Relaxed structures from a DFT study of interstitial Si at the C core of the basal 90° Shockley partial in SiC (P63mc)

They can include metastable forms and reference structures, such as a clean host or a free molecule. Learned potentials proposed many of the starting structures, and made any amorphous part.

The defect in the dipole's cell (C448Si449, charge -1, net moment 1 μB), relaxed in r2SCAN:
897
Lattice="19.5304 -20.1947 -1.4829 17.7455 20.1947 1.5496 0 0 12.3107" pbc="T T T"
Si 5.213 -2.292 -0.052
C 19.072 -17.977 0.007
Si 20.878 -17.358 0.022
C 20.981 -15.464 0.024
C 15.685 -15.423 0
Si 17.461 -14.804 0.012
Si 22.784 -14.848 0.033
C 17.501 -12.91 0.024
C 22.82 -12.941 0.042
Si 15.739 -12.272 0.018
Si 21.048 -12.301 0.036
Si 26.399 -12.344 0.049
C 10.433 -10.396 0.018
C 15.74 -10.392 0.028
C 21.058 -10.405 0.044
Si 13.967 -9.766 0.023
Si 19.28 -9.768 0.039
C 8.649 -7.925 0.007
C 13.947 -7.888 0.03
C 19.259 -7.872 0.048
Si 10.419 -7.316 0.02
Si 15.705 -7.254 0.039
C 10.409 -5.462 0.023
C 31.794 -5.326 0.036
Si 6.903 -4.84 -0.008
Si 12.144 -4.782 0.038
Si 28.173 -4.587 0.038
C 6.931 -2.98 -0.032
C 12.098 -2.898 0.047
C 33.698 -2.82 0.016
C 28.161 -2.611 0.004
Si 10.334 -2.305 0.039
Si 31.937 -2.155 -0.008
C 26.404 -10.42 0.055
Si 24.626 -9.77 0.053
C 24.619 -7.849 0.063
C 29.968 -7.837 0.053
Si 21.031 -7.243 0.057
Si 26.399 -7.195 0.066
C 15.661 -5.373 0.051
C 20.981 -5.35 0.072
C 26.383 -5.271 0.078
Si 17.411 -4.73 0.062
Si 22.749 -4.704 0.084
C 17.314 -2.839 0.076
C 22.64 -2.808 0.111
Si 15.525 -2.216 0.069
Si 20.818 -2.193 0.097
Si 26.23 -2.082 0.127
C 10.216 -0.415 0.052
C 15.353 -0.33 0.078
C 20.611 -0.308 0.114
Si 13.551 0.289 0.083
Si 18.812 0.321 0.092
Si 24.063 0.367 0.183
C 25.852 -0.225 0.295
C 29.6 -0.198 1.31
Si 31.384 0.386 1.439
Si 18.226 -17.334 1.543
Si 14.832 -14.77 1.539
Si 7.767 -7.324 1.545
C 7.77 -5.47 1.535
C 4.369 -2.896 1.518
C 30.975 -2.766 1.542
Si 7.792 -2.377 1.523
Si 2.648 -2.229 1.51
Si 29.193 -2.056 1.506
C 7.812 -0.573 1.479
C 2.816 -0.335 1.488
C 34.811 -0.298 1.527
Si 4.661 0.268 1.452
C 4.948 2.154 1.477
C 31.574 2.276 1.51
Si 6.844 2.703 1.487
Si 33.347 2.883 1.532
Si 28.168 3.029 1.527
C 6.85 4.632 1.511
C 28.184 4.877 1.542
Si 8.655 5.268 1.548
Si 29.952 5.462 1.544
C 8.651 7.204 1.548
C 12.214 9.775 1.549
Si 10.433 10.425 1.543
C 15.788 12.302 1.538
C 21.092 12.278 1.548
Si 17.569 12.92 1.54
Si 12.233 12.965 1.533
C 17.608 14.809 1.53
C 22.88 14.753 1.541
Si 19.394 15.428 1.538
Si 14.074 15.476 1.519
C 19.473 17.318 1.533
Si 17.737 17.977 1.518
C 18.324 -15.443 1.552
Si 20.112 -14.822 1.563
C 25.499 -12.974 1.585
C 14.858 -12.887 1.554
C 20.154 -12.923 1.572
Si 13.095 -12.258 1.551
Si 18.387 -12.287 1.566
Si 23.723 -12.32 1.583
C 13.09 -10.391 1.559
C 18.394 -10.399 1.574
C 23.732 -10.41 1.59
Si 11.315 -9.78 1.557
Si 16.619 -9.763 1.569
Si 21.95 -9.771 1.586
Si 27.294 -9.769 1.597
C 11.301 -7.916 1.56
C 16.596 -7.875 1.578
C 21.935 -7.865 1.595
C 27.294 -7.837 1.602
Si 13.057 -7.277 1.567
Si 18.362 -7.248 1.587
Si 23.712 -7.226 1.603
Si 29.074 -7.185 1.591
C 13.026 -5.405 1.575
C 18.311 -5.361 1.6
C 23.673 -5.324 1.619
C 29.082 -5.248 1.579
Si 9.531 -4.85 1.553
Si 14.765 -4.745 1.588
Si 20.069 -4.722 1.612
Si 25.449 -4.657 1.626
Si 30.908 -4.669 1.571
C 9.527 -3.002 1.554
C 14.683 -2.856 1.6
C 19.961 -2.828 1.631
Si 12.899 -2.245 1.599
Si 18.156 -2.204 1.62
Si 34.622 -2.193 1.556
C 12.711 -0.362 1.615
C 17.971 -0.318 1.63
Si 10.871 0.221 1.643
Si 16.163 0.309 1.624
Si 36.6 0.326 1.564
C 10.592 2.121 1.59
C 15.983 2.204 1.605
C 21.275 2.228 1.624
C 26.435 2.394 1.633
Si 12.368 2.785 1.595
Si 17.738 2.838 1.608
Si 23.007 2.879 1.632
C 12.283 4.686 1.572
C 17.646 4.728 1.592
C 22.941 4.765 1.603
Si 14.058 5.337 1.579
Si 19.405 5.367 1.595
Si 24.679 5.441 1.592
C 14.015 7.244 1.565
C 19.358 7.259 1.578
C 24.656 7.311 1.576
C 29.959 7.332 1.559
Si 12.223 7.863 1.56
Si 17.575 7.879 1.572
Si 22.882 7.903 1.577
Si 28.186 7.939 1.561
C 17.555 9.767 1.559
C 22.864 9.774 1.566
Si 15.779 10.403 1.552
Si 21.092 10.396 1.561
Si 26.402 10.405 1.565
Si 22.864 12.887 1.552
C 25.36 -2.755 1.662
Si 23.503 -2.164 1.656
C 23.242 -0.283 1.706
Si 21.448 0.336 1.658
Si 26.626 0.548 1.877
Si 28.819 0.554 2.812
C 5.43 -0.366 3.022
C 32.197 -0.265 2.995
Si 7.31 0.207 2.994
Si 2.009 0.305 3.037
C 2.228 2.196 3.034
C 29.005 2.4 3.046
Si 4.065 2.794 3.035
C 4.136 4.697 3.05
C 19.085 -17.976 3.078
Si 20.896 -17.358 3.091
C 20.986 -15.463 3.101
C 15.684 -15.42 3.077
Si 22.789 -14.853 3.11
Si 17.46 -14.801 3.089
C 17.5 -12.908 3.102
C 22.823 -12.943 3.12
Si 15.739 -12.271 3.096
Si 21.05 -12.302 3.114
Si 26.398 -12.344 3.132
C 10.434 -10.397 3.094
C 15.739 -10.392 3.105
C 21.059 -10.405 3.122
C 26.404 -10.42 3.135
Si 13.966 -9.766 3.1
Si 19.28 -9.768 3.116
Si 24.625 -9.769 3.132
C 8.648 -7.93 3.087
C 13.945 -7.888 3.106
C 19.259 -7.872 3.125
C 24.619 -7.849 3.14
C 29.968 -7.837 3.131
Si 10.415 -7.315 3.096
Si 15.703 -7.254 3.116
Si 21.031 -7.243 3.135
Si 26.399 -7.195 3.143
C 10.402 -5.461 3.099
C 15.657 -5.372 3.128
C 20.982 -5.35 3.149
C 31.793 -5.326 3.114
Si 6.912 -4.845 3.075
Si 12.141 -4.792 3.114
Si 17.407 -4.729 3.139
Si 28.172 -4.588 3.115
C 6.957 -2.999 3.062
C 12.088 -2.921 3.125
C 33.697 -2.82 3.095
C 28.161 -2.611 3.081
Si 5.273 -2.258 3.051
Si 10.311 -2.342 3.114
Si 15.508 -2.216 3.146
Si 31.936 -2.154 3.071
Si 33.988 0.348 3.053
C 7.676 2.09 3.054
C 13.292 2.173 3.14
C 18.643 2.215 3.148
C 34.184 2.239 3.072
Si 9.565 2.654 3.103
Si 15.059 2.817 3.138
Si 30.761 2.95 3.054
C 9.548 4.607 3.096
C 14.969 4.711 3.121
C 20.302 4.739 3.137
C 25.558 4.84 3.132
C 30.812 4.824 3.079
Si 5.949 5.296 3.054
Si 11.342 5.284 3.105
Si 16.738 5.353 3.126
Si 22.052 5.387 3.137
Si 27.31 5.478 3.091
C 11.326 7.212 3.095
C 16.69 7.251 3.112
C 22.012 7.272 3.119
C 27.304 7.34 3.098
Si 9.542 7.849 3.087
Si 14.901 7.87 3.105
Si 20.235 7.885 3.115
Si 25.531 7.928 3.111
C 9.542 9.774 3.082
C 14.888 9.769 3.092
C 20.213 9.766 3.102
C 25.519 9.789 3.105
Si 13.108 10.41 3.086
Si 18.441 10.4 3.095
Si 23.744 10.397 3.104
C 13.118 12.321 3.074
C 18.447 12.292 3.082
C 23.74 12.268 3.093
Si 14.908 12.937 3.074
Si 20.223 12.91 3.086
C 14.949 14.831 3.062
C 20.259 14.792 3.076
Si 22.038 15.411 3.079
Si 16.746 15.453 3.067
C 16.84 17.348 3.058
C 26.382 -5.271 3.155
Si 22.749 -4.704 3.162
C 17.305 -2.838 3.153
C 22.641 -2.808 3.188
Si 20.819 -2.193 3.173
Si 26.23 -2.082 3.205
C 10.147 -0.524 3.152
C 15.311 -0.331 3.163
C 20.615 -0.308 3.189
Si 13.474 0.275 3.178
Si 18.817 0.321 3.165
C 23.882 2.26 3.178
Si 20.387 2.853 3.157
Si 25.579 2.977 3.169
Si 24.064 0.367 3.26
C 25.853 -0.225 3.373
C 29.595 -0.197 4.387
C 7.882 -0.539 4.501
Si 31.379 0.387 4.515
Si 18.226 -17.334 4.611
C 18.323 -15.443 4.626
Si 14.832 -14.77 4.617
Si 20.111 -14.821 4.638
C 14.859 -12.887 4.632
C 20.154 -12.922 4.649
Si 13.095 -12.258 4.628
Si 18.387 -12.287 4.643
C 13.09 -10.391 4.637
Si 11.315 -9.782 4.634
Si 16.619 -9.763 4.647
C 11.301 -7.918 4.635
Si 7.768 -7.328 4.625
Si 13.057 -7.28 4.645
C 7.773 -5.477 4.618
Si 9.532 -4.861 4.642
Si 30.907 -4.669 4.648
C 4.389 -2.883 4.601
C 30.973 -2.766 4.619
Si 7.825 -2.356 4.582
Si 2.663 -2.225 4.591
Si 34.629 -2.192 4.627
Si 29.191 -2.056 4.583
C 2.842 -0.332 4.584
C 34.83 -0.297 4.593
Si 4.665 0.272 4.591
Si 36.632 0.327 4.62
C 4.924 2.163 4.59
C 31.572 2.277 4.587
Si 6.78 2.751 4.586
Si 33.344 2.886 4.608
Si 28.168 3.029 4.605
C 6.83 4.66 4.604
C 12.262 4.664 4.649
C 28.184 4.878 4.62
Si 8.644 5.264 4.627
Si 29.952 5.462 4.621
C 8.649 7.201 4.626
C 14.008 7.236 4.643
C 29.959 7.332 4.637
Si 12.217 7.855 4.634
Si 17.576 7.879 4.648
Si 28.187 7.939 4.638
C 12.212 9.77 4.624
C 17.556 9.768 4.635
C 22.863 9.773 4.644
Si 10.432 10.425 4.62
Si 15.78 10.404 4.628
Si 21.093 10.397 4.639
Si 26.402 10.402 4.643
C 15.791 12.304 4.615
C 21.094 12.279 4.627
Si 17.574 12.924 4.618
Si 22.865 12.89 4.63
Si 12.233 12.965 4.61
C 17.618 14.814 4.607
C 22.886 14.758 4.621
Si 19.406 15.442 4.612
Si 14.074 15.476 4.597
C 19.502 17.335 4.603
Si 17.762 17.985 4.59
C 17.94 19.881 4.573
C 25.5 -12.975 4.674
Si 23.723 -12.32 4.663
C 18.394 -10.399 4.652
C 23.732 -10.41 4.668
Si 21.95 -9.771 4.664
Si 27.294 -9.769 4.676
C 16.596 -7.875 4.654
C 21.935 -7.866 4.673
C 27.294 -7.837 4.68
Si 18.361 -7.248 4.664
Si 23.712 -7.226 4.681
Si 29.074 -7.185 4.668
C 13.024 -5.411 4.654
C 18.31 -5.361 4.676
C 23.673 -5.324 4.696
C 29.082 -5.248 4.657
Si 14.761 -4.745 4.666
Si 20.069 -4.722 4.689
Si 25.449 -4.657 4.704
C 9.541 -3.016 4.663
C 14.67 -2.855 4.679
C 19.962 -2.828 4.706
C 25.36 -2.755 4.74
Si 12.876 -2.247 4.675
Si 18.158 -2.204 4.692
Si 23.503 -2.164 4.733
C 12.609 -0.371 4.728
C 17.978 -0.318 4.697
Si 16.174 0.309 4.684
Si 21.449 0.336 4.734
C 10.524 2.081 4.666
C 15.989 2.204 4.673
C 21.276 2.228 4.701
C 26.435 2.394 4.711
Si 12.331 2.754 4.665
Si 17.741 2.839 4.681
Si 23.007 2.879 4.71
C 17.647 4.728 4.667
C 22.941 4.765 4.68
Si 14.045 5.326 4.654
Si 19.406 5.367 4.671
Si 24.679 5.441 4.67
C 19.358 7.259 4.655
C 24.657 7.311 4.653
Si 22.882 7.902 4.655
C 23.243 -0.283 4.784
Si 10.638 0.172 4.756
Si 26.626 0.548 4.956
Si 28.819 0.554 5.892
Si 7.349 0.221 6.046
C 19.07 -17.976 6.15
C 6.976 -2.982 6.134
Si 5.288 -2.261 6.143
Si 31.936 -2.155 6.144
C 32.197 -0.265 6.065
Si 2 0.308 6.111
Si 33.988 0.348 6.117
C 7.68 2.101 6.12
C 2.224 2.199 6.119
C 34.184 2.239 6.144
C 29.005 2.4 6.124
Si 4.061 2.801 6.135
Si 30.761 2.95 6.132
C 4.135 4.7 6.139
C 14.952 14.833 6.137
Si 16.75 15.456 6.141
C 16.849 17.352 6.127
Si 20.876 -17.355 6.162
C 20.98 -15.462 6.178
C 15.685 -15.423 6.154
Si 17.461 -14.803 6.166
Si 22.782 -14.846 6.189
C 17.501 -12.91 6.179
C 22.819 -12.94 6.198
Si 15.739 -12.272 6.174
Si 21.048 -12.3 6.192
Si 26.399 -12.343 6.215
C 10.434 -10.398 6.172
C 15.74 -10.393 6.183
C 21.058 -10.404 6.2
C 26.404 -10.419 6.214
Si 13.967 -9.767 6.179
Si 19.279 -9.768 6.194
Si 24.625 -9.77 6.21
C 8.649 -7.933 6.167
C 13.946 -7.89 6.185
C 19.259 -7.872 6.202
C 24.619 -7.849 6.218
C 29.968 -7.837 6.208
Si 10.419 -7.325 6.175
Si 15.704 -7.255 6.193
Si 21.031 -7.243 6.212
Si 26.399 -7.195 6.221
C 10.408 -5.474 6.182
C 15.659 -5.374 6.202
C 20.982 -5.35 6.226
C 26.382 -5.271 6.233
C 31.793 -5.326 6.19
Si 6.92 -4.841 6.151
Si 12.145 -4.801 6.196
Si 17.409 -4.731 6.214
Si 22.749 -4.704 6.239
Si 28.172 -4.587 6.193
C 12.1 -2.925 6.216
C 17.311 -2.839 6.226
C 33.696 -2.82 6.166
C 28.161 -2.611 6.159
Si 10.33 -2.39 6.233
Si 15.519 -2.217 6.213
Si 20.819 -2.193 6.249
C 5.497 -0.366 6.166
C 15.345 -0.331 6.215
Si 13.532 0.281 6.202
Si 18.818 0.321 6.239
C 13.309 2.177 6.195
C 18.643 2.214 6.223
Si 9.575 2.676 6.181
Si 15.07 2.823 6.203
Si 20.387 2.853 6.234
Si 25.579 2.977 6.247
C 9.55 4.615 6.177
C 14.973 4.715 6.194
C 20.302 4.739 6.214
C 25.558 4.84 6.21
C 30.812 4.824 6.157
Si 5.948 5.294 6.154
Si 11.345 5.289 6.182
Si 16.741 5.356 6.2
Si 22.052 5.386 6.215
Si 27.31 5.478 6.169
C 11.326 7.214 6.174
C 16.692 7.253 6.188
C 22.012 7.272 6.197
C 27.305 7.34 6.176
Si 9.542 7.849 6.165
Si 14.902 7.872 6.178
Si 20.235 7.885 6.192
Si 25.53 7.927 6.189
C 9.542 9.774 6.159
C 14.888 9.77 6.167
C 20.214 9.767 6.179
C 25.519 9.787 6.184
Si 13.108 10.411 6.16
Si 18.442 10.401 6.172
Si 23.744 10.397 6.181
C 13.119 12.322 6.15
C 18.45 12.294 6.159
C 23.74 12.267 6.171
Si 14.91 12.938 6.15
Si 20.226 12.914 6.162
C 20.266 14.799 6.152
Si 22.047 15.42 6.157
C 22.641 -2.808 6.265
Si 26.229 -2.083 6.283
C 20.615 -0.308 6.265
Si 24.063 0.367 6.338
C 23.882 2.26 6.256
C 9.956 -0.565 6.465
C 25.851 -0.225 6.451
C 8.42 -0.552 7.303
C 29.599 -0.198 7.465
Si 7.884 -2.365 7.628
Si 31.384 0.386 7.591
C 17.935 19.882 7.644
Si 18.224 -17.339 7.691
C 23.658 -15.49 7.728
C 18.322 -15.447 7.705
Si 14.833 -14.772 7.695
Si 20.109 -14.823 7.717
C 14.859 -12.889 7.71
C 20.153 -12.923 7.728
Si 13.096 -12.259 7.706
Si 18.387 -12.288 7.721
Si 23.724 -12.325 7.741
C 13.091 -10.392 7.715
C 18.393 -10.399 7.73
C 23.733 -10.413 7.746
Si 11.317 -9.784 7.713
Si 16.619 -9.764 7.724
Si 21.951 -9.772 7.742
C 11.304 -7.92 7.716
C 16.596 -7.875 7.732
Si 7.767 -7.329 7.703
Si 13.06 -7.281 7.725
Si 18.362 -7.248 7.742
Si 29.075 -7.184 7.746
C 7.775 -5.475 7.696
C 13.031 -5.41 7.735
C 29.082 -5.248 7.734
Si 9.543 -4.888 7.733
Si 14.772 -4.749 7.743
Si 30.908 -4.668 7.726
C 4.37 -2.893 7.667
C 30.975 -2.766 7.695
Si 12.923 -2.255 7.745
Si 2.647 -2.229 7.66
Si 34.621 -2.193 7.699
Si 29.192 -2.056 7.661
C 12.773 -0.367 7.748
C 2.822 -0.333 7.653
C 34.81 -0.298 7.659
Si 4.662 0.28 7.705
Si 36.597 0.327 7.677
C 10.616 2.114 7.711
C 4.945 2.159 7.692
C 15.99 2.205 7.746
C 31.574 2.276 7.664
Si 6.841 2.701 7.69
Si 12.386 2.794 7.725
Si 33.347 2.883 7.684
Si 28.168 3.029 7.683
C 6.85 4.629 7.7
C 12.287 4.691 7.724
C 17.649 4.729 7.743
C 28.184 4.877 7.698
Si 8.653 5.271 7.709
Si 14.063 5.341 7.728
Si 19.407 5.368 7.748
Si 24.679 5.441 7.748
Si 29.952 5.461 7.699
C 8.65 7.205 7.704
C 14.017 7.246 7.72
C 19.359 7.259 7.732
C 24.656 7.311 7.731
C 29.959 7.331 7.715
Si 12.223 7.864 7.709
Si 17.577 7.88 7.724
Si 22.882 7.902 7.733
Si 28.187 7.938 7.716
C 12.214 9.775 7.7
C 17.557 9.769 7.712
C 22.863 9.772 7.722
Si 10.433 10.426 7.697
Si 15.78 10.405 7.704
Si 21.094 10.398 7.716
Si 26.403 10.4 7.722
C 15.791 12.304 7.692
C 21.095 12.281 7.703
Si 17.574 12.924 7.694
Si 22.867 12.891 7.706
Si 12.233 12.966 7.686
C 17.617 14.814 7.682
C 22.892 14.762 7.698
Si 19.405 15.441 7.686
Si 14.074 15.477 7.671
C 19.498 17.334 7.673
Si 17.759 17.985 7.662
C 25.501 -12.986 7.752
Si 27.295 -9.767 7.753
C 21.935 -7.866 7.75
C 27.295 -7.835 7.757
Si 23.712 -7.226 7.759
C 18.311 -5.361 7.753
C 23.673 -5.324 7.774
Si 20.07 -4.722 7.766
Si 25.449 -4.657 7.782
C 9.564 -3.063 7.765
C 14.698 -2.861 7.755
C 19.964 -2.829 7.783
C 25.36 -2.755 7.817
Si 18.161 -2.205 7.768
Si 23.503 -2.164 7.811
C 17.982 -0.319 7.773
Si 10.99 0.219 7.774
Si 16.182 0.31 7.755
Si 21.448 0.336 7.812
C 21.274 2.228 7.779
C 26.435 2.394 7.789
Si 17.743 2.84 7.756
Si 23.006 2.879 7.788
C 22.941 4.765 7.758
C 23.241 -0.284 7.862
Si 26.626 0.547 8.033
Si 28.821 0.553 8.969
C 32.198 -0.266 9.146
Si 8.537 0.169 9.072
Si 1.895 0.303 9.139
C 19.071 -17.983 9.233
Si 20.874 -17.361 9.247
C 15.685 -15.424 9.232
Si 17.461 -14.805 9.245
C 8.652 -7.93 9.244
Si 6.914 -4.817 9.214
C 6.957 -2.925 9.183
C 33.697 -2.82 9.245
C 28.161 -2.611 9.237
Si 5.214 -2.288 9.227
Si 31.936 -2.155 9.223
Si 33.989 0.345 9.198
C 7.903 2.041 9.17
C 2.193 2.189 9.185
C 34.184 2.236 9.223
C 29.006 2.4 9.202
Si 4.029 2.814 9.197
Si 9.692 2.753 9.248
Si 30.762 2.949 9.209
C 9.593 4.655 9.249
C 30.813 4.823 9.234
Si 5.953 5.272 9.233
Si 27.31 5.478 9.247
Si 9.545 7.851 9.243
C 9.543 9.776 9.237
C 14.89 9.773 9.244
Si 13.109 10.413 9.238
Si 18.441 10.4 9.25
C 13.118 12.323 9.227
C 18.448 12.293 9.237
C 23.74 12.267 9.248
Si 14.908 12.937 9.227
Si 20.225 12.911 9.239
C 14.949 14.831 9.214
C 20.261 14.793 9.227
Si 22.039 15.413 9.23
Si 16.745 15.453 9.215
C 16.838 17.348 9.195
C 20.979 -15.466 9.256
Si 22.779 -14.85 9.267
C 17.501 -12.911 9.257
C 22.818 -12.942 9.276
Si 15.74 -12.272 9.252
Si 21.048 -12.301 9.27
Si 26.4 -12.344 9.287
C 10.435 -10.397 9.251
C 15.74 -10.393 9.261
C 21.058 -10.405 9.277
C 26.405 -10.419 9.29
Si 13.967 -9.767 9.257
Si 19.279 -9.768 9.272
Si 24.626 -9.77 9.287
C 13.947 -7.889 9.264
C 19.259 -7.872 9.28
C 24.619 -7.849 9.296
C 29.968 -7.836 9.286
Si 10.424 -7.327 9.259
Si 15.706 -7.256 9.272
Si 21.031 -7.243 9.29
Si 26.399 -7.194 9.299
C 10.419 -5.477 9.268
C 15.663 -5.375 9.283
C 20.981 -5.35 9.304
C 26.383 -5.27 9.311
C 31.794 -5.326 9.268
Si 12.151 -4.791 9.273
Si 17.412 -4.731 9.293
Si 22.749 -4.704 9.317
Si 28.173 -4.587 9.271
C 12.118 -2.907 9.286
C 17.318 -2.84 9.306
C 22.64 -2.808 9.343
Si 10.362 -2.321 9.28
Si 15.531 -2.218 9.296
Si 20.819 -2.193 9.328
C 5.231 -0.413 9.324
C 10.286 -0.422 9.315
C 15.366 -0.331 9.299
C 20.614 -0.308 9.344
Si 13.573 0.291 9.293
Si 18.816 0.321 9.319
C 13.323 2.186 9.274
C 18.641 2.215 9.302
C 23.881 2.26 9.334
Si 15.082 2.829 9.283
Si 20.386 2.852 9.312
Si 25.579 2.977 9.325
C 14.981 4.721 9.272
C 20.302 4.739 9.292
C 25.558 4.84 9.288
Si 11.375 5.319 9.26
Si 16.747 5.359 9.278
Si 22.052 5.386 9.292
C 11.338 7.232 9.252
C 16.695 7.255 9.265
C 22.012 7.272 9.275
C 27.304 7.34 9.254
Si 14.907 7.877 9.256
Si 20.235 7.886 9.27
Si 25.53 7.927 9.267
C 20.213 9.768 9.257
C 25.518 9.787 9.262
Si 23.744 10.396 9.259
Si 26.229 -2.082 9.36
Si 24.063 0.367 9.416
C 25.851 -0.225 9.529
C 29.6 -0.198 10.543
C 4.322 -2.935 10.743
Si 2.587 -2.276 10.739
Si 29.193 -2.056 10.739
C 7.944 -0.595 10.675
C 2.541 -0.385 10.725
C 34.813 -0.3 10.748
Si 6.365 0.093 10.71
Si 4.186 0.275 10.735
Si 31.385 0.385 10.671
C 4.826 2.138 10.738
C 31.574 2.275 10.742
Si 6.886 2.566 10.745
Si 14.074 15.476 10.749
C 19.472 17.318 10.737
Si 17.736 17.977 10.731
C 17.869 19.875 10.697
Si 18.225 -17.339 10.774
C 23.659 -15.492 10.805
C 18.323 -15.447 10.784
Si 14.833 -14.772 10.773
Si 20.109 -14.824 10.795
C 25.501 -12.986 10.817
C 14.859 -12.889 10.787
C 20.153 -12.924 10.805
Si 13.096 -12.259 10.784
Si 18.387 -12.288 10.799
Si 23.724 -12.325 10.816
C 13.091 -10.393 10.793
C 18.394 -10.399 10.808
C 23.733 -10.413 10.823
Si 11.317 -9.784 10.792
Si 16.62 -9.764 10.803
Si 21.951 -9.772 10.819
Si 27.295 -9.767 10.83
C 11.306 -7.921 10.797
C 16.597 -7.875 10.811
C 21.935 -7.866 10.828
C 27.295 -7.836 10.835
Si 7.769 -7.315 10.776
Si 13.06 -7.277 10.803
Si 18.362 -7.248 10.82
Si 23.712 -7.226 10.836
Si 29.075 -7.184 10.824
C 7.775 -5.452 10.764
C 13.031 -5.404 10.813
C 18.312 -5.361 10.832
C 29.083 -5.248 10.812
Si 9.546 -4.852 10.795
Si 14.772 -4.746 10.822
Si 20.07 -4.722 10.845
Si 30.908 -4.669 10.804
C 9.556 -2.999 10.803
C 14.699 -2.858 10.834
C 30.976 -2.766 10.774
Si 7.825 -2.411 10.751
Si 12.926 -2.244 10.829
Si 34.621 -2.194 10.782
C 12.781 -0.356 10.839
Si 10.998 0.255 10.846
Si 16.183 0.311 10.846
Si 36.602 0.321 10.775
C 10.641 2.15 10.804
C 15.989 2.206 10.831
Si 12.405 2.808 10.815
Si 17.742 2.84 10.838
Si 33.347 2.881 10.763
Si 28.168 3.028 10.761
C 6.855 4.575 10.758
C 12.301 4.703 10.803
C 17.649 4.73 10.823
C 22.94 4.764 10.836
C 28.184 4.877 10.776
Si 8.657 5.261 10.783
Si 14.072 5.348 10.809
Si 19.407 5.368 10.827
Si 24.678 5.44 10.825
Si 29.952 5.461 10.777
C 8.649 7.2 10.78
C 14.022 7.251 10.797
C 19.359 7.259 10.81
C 24.656 7.311 10.809
C 29.959 7.331 10.792
Si 12.229 7.871 10.79
Si 17.577 7.88 10.804
Si 22.882 7.902 10.811
Si 28.187 7.939 10.794
C 12.216 9.78 10.779
C 17.555 9.768 10.79
C 22.864 9.774 10.8
Si 10.433 10.427 10.775
Si 15.779 10.404 10.783
Si 21.093 10.398 10.794
Si 26.403 10.401 10.8
C 15.788 12.303 10.77
C 21.095 12.282 10.782
Si 17.569 12.921 10.772
Si 22.869 12.893 10.783
Si 12.233 12.966 10.765
C 17.608 14.809 10.759
C 22.89 14.765 10.773
Si 19.393 15.428 10.758
C 23.673 -5.324 10.852
Si 25.449 -4.657 10.859
C 19.964 -2.829 10.863
C 25.36 -2.755 10.895
Si 18.162 -2.205 10.85
Si 23.502 -2.164 10.889
C 17.982 -0.319 10.857
C 23.24 -0.283 10.94
Si 21.446 0.335 10.891
C 21.273 2.228 10.858
C 26.435 2.394 10.866
Si 23.005 2.879 10.866
Si 26.627 0.548 11.111
Si 28.821 0.553 12.046
C 5.23 -0.418 12.128
C 32.199 -0.266 12.226
Si 8.439 0.185 12.314
Si 1.893 0.302 12.312
Si 33.991 0.345 12.283
C 7.903 2.07 12.305
C 2.194 2.187 12.275
C 34.184 2.235 12.304
C 29.006 2.4 12.279
Si 4.031 2.81 12.284
Si 9.685 2.759 12.338
Si 30.762 2.949 12.287
C 9.594 4.661 12.326
C 30.813 4.823 12.312
Si 5.954 5.271 12.286
Si 11.375 5.319 12.337
Si 27.309 5.478 12.324
C 11.339 7.232 12.328
C 16.694 7.255 12.344
C 27.304 7.34 12.331
Si 9.545 7.849 12.32
Si 14.906 7.876 12.338
Si 20.235 7.885 12.348
Si 25.53 7.927 12.344
C 9.543 9.775 12.314
C 14.889 9.772 12.325
C 20.212 9.767 12.334
C 25.518 9.788 12.339
Si 13.109 10.413 12.319
Si 18.439 10.398 12.328
Si 23.745 10.399 12.336
C 13.118 12.323 12.307
C 18.443 12.288 12.314
C 23.742 12.273 12.325
Si 14.908 12.937 12.307
Si 20.218 12.905 12.318
C 14.949 14.832 12.293
C 20.245 14.783 12.306
Si 22.022 15.39 12.309
Si 16.746 15.452 12.296
C 16.84 17.349 12.281
C 13.315 2.185 12.368
C 18.639 2.214 12.383
C 23.882 2.26 12.411
Si 15.075 2.827 12.37
Si 20.385 2.852 12.391
Si 25.579 2.977 12.402
C 14.979 4.72 12.354
C 20.301 4.739 12.371
C 25.558 4.84 12.366
Si 16.745 5.357 12.359
Si 22.051 5.386 12.371
C 22.012 7.272 12.352
C 17.867 19.874 13.825
